- Si(110) surface with each topmost Si atom capped by one hydrogen atom, GeCl4 adsorbed, surface cell area 1.25 nm²: transition-state theory on HSE06-D3(BJ)//r2SCAN+rVV10 (remark: not checked against measurements) log10 of the rate coefficient for molecular desorption in s⁻¹ at 150 °C 11.9, log10 of the rate coefficient for molecular desorption in s⁻¹ at 250 °C 12.7
- OH-terminated amorphous HfO2 (6.7 OH nm⁻²), reaction O-H* + Hf(NMe2)4 → O-Hf(NMe2)3* + HNMe2 (Hf(NMe2)4 = tetrakis(dimethylamido)hafnium) at a full inhibitor layer of (3-aminopropyl)triethoxysilane (bound by APTES + H* → SiC7H18NO2* + C2H6O; 1.7 per nm²), less one molecule per cell,, surface cell area 1.19 nm²: r2SCAN+rVV10 (remark: not checked against measurements; one patch of a glass that a learned potential made; the reference layer relaxed to a lower form) apparent activation energy relative to the separated reactants -1.10 eV, Ea from the adsorbed state 0.36 eV, ETS(inhibited) − ETS(uninhibited), each at its best site 0.96 eV, reaction energy from the separated reactants to the adsorbed products -2.02 eV, net reaction energy with reactants and products at infinite separation -1.40 eV